r²SCAN with spin–orbit coupling gives Ba₃Sr₃As₄P₂ (space group P6̄2m, hexagonal) a VB spin splitting of 0.00 meV, a k-linear spin-splitting coefficient of the valence band of 0.06 eV Å and an energy separation of the spin-split conduction bands of 0.00 meV.
r²SCAN with spin–orbit coupling predicts that RbBiSnBr₆ (space group P312, trigonal) has a VB spin splitting of 27 meV, an energy separation of the spin-split conduction bands of 24 meV and a conduction band spin splitting parameter αc of 0.33 eV Å.